Simulation summary

At the DFT-LDA level, tetragonal BaMnGa (P4/nmm) shows a magnetization allowing for noncollinear spins of 0.00 T and an energy of the FM state above the lowest magnetic order (collinear or noncollinear) of 33 meV per magnetic atom.
At the r2SCAN+U level, tetragonal BaMn3O4 (I-42m) shows a magnetization allowing for noncollinear spins of 0.16 T and an energy of the FM state above the lowest magnetic order (collinear or noncollinear) of 102 meV per magnetic atom.
At the r²SCAN level, rhombohedral Sr3MnAsF5 (R3m) shows a magnetization allowing for noncollinear spins of 0.00 T and a net magnetisation per magnetic atom with non-collinear spins allowed of 0.00 μB.
At the r²SCAN level, CdZn2MnS4 (P3m1) shows a magnetization allowing for noncollinear spins of 0.00 T and a net magnetisation per magnetic atom with non-collinear spins allowed of 0.00 μB.